{"formula": "Be3Au on amorphous HfO2", "xc": "r²SCAN", "remark": "a learned potential made the glass; this method failed a lab check: effective work function on HfO₂", "Φm,eff [eV]": 3.58}
{"formula": "monolayer TiNBr stacked on monolayer HfNCl", "xc": "r²SCAN+rVV10 with HSE06 band edges", "remark": "this method failed a lab check: barrier for holes", "valence band offset of HfNCl with respect to TiNBr [eV]": -0.512}
{"formula": "Ag3Sn(001) (Pmmn) grown on MgO(100) (Fm-3m)", "xc": "r²SCAN+rVV10", "shortest nearest-neighbour distance across the interface [angstrom]": 2.48, "interfacial dipole [eV]": 1.30}
{"formula": "Pm-3m Na3OCl(110) on I-42d CuInS2(110)", "xc": "r²SCAN+rVV10", "ideal work of separation [J m-2]": 1.02, "shortest nearest-neighbour distance across the interface [angstrom]": 2.02, "interfacial dipole [eV]": -2.65}
{"formula": "Pt(100) (Fm-3m) grown on KCl(100) (Fm-3m)", "xc": "r²SCAN+rVV10", "shortest nearest-neighbour distance across the interface [angstrom]": 2.49, "interfacial dipole [eV]": 2.02}
{"formula": "Sb2Te3(0001) (R-3m) deposited on KAs(010) (P2_12_12_1)", "xc": "r²SCAN+rVV10 with HSE06 band edges", "valence band offset of Sb2Te3 with respect to KAs [eV]": -0.266, "conduction band offset of Sb2Te3 with respect to KAs [eV]": -1.40}
{"formula": "NdSe(100) (Fm-3m)/PbTiO3(100) (Pm-3m) Schottky contact", "xc": "r²SCAN+rVV10 with HSE06 band edges", "remark": "this method failed a lab check: a barrier's change between two metals on one substrate; 4f levels left out", "ΦBn [eV]": -0.0390, "ΦBp [eV]": 2.75}
{"formula": "KPrS2(10-11) (R-3m) grown on Si(110) (Fd-3m), lattice match 3", "xc": "r²SCAN+rVV10", "ideal work of separation [J m-2]": 1.05, "shortest nearest-neighbour distance across the interface [angstrom]": 2.17, "interfacial dipole [eV]": -2.32}
{"formula": "Mg2Sn2Sb3N", "sg": "C2", "xc": "r²SCAN", "shear modulus [GPa]": 22, "modulus of elasticity [GPa]": 57}
{"formula": "MgPSe3 on BiOBr", "xc": "r²SCAN+rVV10 with HSE06 band edges", "conduction band offset of MgPSe3 with respect to BiOBr [eV]": 1.32}
{"formula": "NaLuS2(10-14) (R-3m) grown on InSbS3(001) (Pnma)", "xc": "r²SCAN+rVV10", "ideal work of separation [J m-2]": 0.343, "shortest nearest-neighbour distance across the interface [angstrom]": 2.80, "interfacial dipole [eV]": -0.304}
{"formula": "Ag(111) (Fm-3m) grown on BaZnF4(110) (Cmc2_1), lattice match 3", "xc": "r²SCAN+rVV10", "remark": "this method failed a lab check: work of separation", "ideal work of separation [J m-2]": 0.462}
{"formula": "monolayer LaOBr stacked on monolayer GaS", "xc": "r²SCAN+rVV10", "interface binding energy [meV/Å^2]": 11.0, "interlayer separation [angstrom]": 3.46, "interfacial dipole [eV]": -0.0324}
{"formula": "Ti5N2", "sg": "C2/c", "xc": "r²SCAN", "crystal density [g/cm^3]": 4.83, "energy relative to the most stable decomposition products [meV/atom]": 30, "cohesive energy (E_coh) [eV per atom]": 5.93, "density of states at the Fermi level [per eV per atom]": 0.52}
{"formula": "interface of KxNa1−xNbO3 (x = 0.5) with SrSnO3, coherently strained to (001)-oriented NdScO3", "xc": "a dielectric-dependent hybrid with spin–orbit coupling", "remark": "this method failed a lab check: barrier for electrons", "conduction band offset of SrSnO3 with respect to K0.5Na0.5NbO3 [eV]": 0.760}
{"formula": "La2O2Te(103) (I4/mmm) grown on TbN(100) (Fm-3m)", "xc": "r²SCAN+rVV10", "ideal work of separation [J m-2]": 0.953, "shortest nearest-neighbour distance across the interface [angstrom]": 2.29, "interfacial dipole [eV]": 0.236}
{"formula": "lead sesquioxide", "sg": "P2_1/c", "xc": "r²SCAN", "magnetic moment [μB/atom]": 0.00}
{"formula": "Pd2Si deposited on ZnS(001)", "xc": "r²SCAN", "specific interface energy γi [J m-2]": 1.36}
{"formula": "XeF3(10-1) (P2_1/c) grown on Ge4As2Te7(0001) (R-3m)", "xc": "r²SCAN+rVV10", "ideal work of separation [J m-2]": 1.00, "shortest nearest-neighbour distance across the interface [angstrom]": 1.78, "interfacial dipole [eV]": 0.676}
{"formula": "Ba2ZnAs2(010) (Ibam) deposited on MnF2(110) (P4_2/mnm)", "xc": "r²SCAN+rVV10 with HSE06 band edges", "valence band offset of Ba2ZnAs2 with respect to MnF2 [eV]": 3.27, "conduction band offset of Ba2ZnAs2 with respect to MnF2 [eV]": -0.431}
{"formula": "ML MoSSe (S side down) supported on Cu(111)", "xc": "r²SCAN+rVV10 with HSE06 band edges", "remark": "this method failed a lab check: a barrier's change between two contacts, against spectra", "ΦBn [eV]": 0.358, "ΦBp [eV]": 1.59}
{"formula": "R-3m RbLaO2(0001) on P63/mmc BaAgSb(10-12)", "xc": "r²SCAN+rVV10 with HSE06 band edges", "valence band offset of RbLaO2 with respect to BaAgSb [eV]": -0.622, "conduction band offset of RbLaO2 with respect to BaAgSb [eV]": 3.77}
{"formula": "BiTeBr on HfSe2", "xc": "r²SCAN+rVV10", "interface binding energy [meV/Å^2]": 11.1, "interlayer separation [angstrom]": 3.42, "interfacial dipole [eV]": -0.0245}
{"formula": "NiSi2(110) (Fm-3m) grown on BaNb2O6(010) (C222_1)", "xc": "r²SCAN+rVV10", "shortest nearest-neighbour distance across the interface [angstrom]": 1.70, "interfacial dipole [eV]": 0.893}
{"formula": "Au(100) (Fm-3m) grown on Ba2ZrO4(001) (I4/mmm)", "xc": "r²SCAN+rVV10", "shortest nearest-neighbour distance across the interface [angstrom]": 2.55, "interfacial dipole [eV]": 2.70}
{"formula": "P63mc AlN(10-10) on P63/m Si3N4(11-20)", "xc": "r²SCAN+rVV10 with HSE06 band edges", "valence band offset of AlN with respect to Si3N4 [eV]": 0.485, "conduction band offset of AlN with respect to Si3N4 [eV]": 0.339}
{"formula": "In deposited on AlP(110)", "xc": "r²SCAN with HSE06 band edges", "remark": "this method failed a lab check: a barrier's change between two contacts on one III–V crystal; this method failed a lab check: a barrier's change between two nitrides or other such compounds on Si or Ge", "ΦBn [eV]": 1.10, "ΦBp [eV]": 1.15}
{"formula": "Cd3Te2S", "sg": "P3m1", "xc": "r²SCAN", "average volume per atom [Å3/atom]": 31.8}
{"formula": "Y2C3(110) (I-43d) grown on NiMnSb(110) (F-43m)", "xc": "r²SCAN+rVV10", "ideal work of separation [J m-2]": 2.10, "shortest nearest-neighbour distance across the interface [angstrom]": 1.84, "ΔΦ (Y2C3 relative to NiMnSb) [eV]": -2.15}
{"formula": "Ag(100) (Fm-3m)/Pr2O2S(0001) (P-3m1) Schottky contact", "xc": "r²SCAN+rVV10 with HSE06 band edges", "remark": "this method failed a lab check: a barrier's change between two metals on one substrate; 4f levels left out", "ΦBn [eV]": 1.62, "ΦBp [eV]": 2.26}
{"formula": "AlTi4N3(0001) (P6_3/mmc) grown on BeSe(110) (F-43m)", "xc": "r²SCAN+rVV10", "remark": "this method failed a lab check: work of separation", "ideal work of separation [J m-2]": 2.25}
{"formula": "Fm-3m Ni(100) on Fm-3m Cu(100), fit 2", "xc": "r²SCAN+rVV10", "ideal work of separation [J m-2]": 4.78, "shortest nearest-neighbour distance across the interface [angstrom]": 2.48, "ΔΦ (Ni relative to Cu) [eV]": 0.403}